Computed values

Compound & Symmetry & Method & Average volume per atom [Å³/atom] \\
\hline
TiNb2Co6Ga3 & Immm & MACE-MPA-0 (machine-learned potential) & 12.8 \\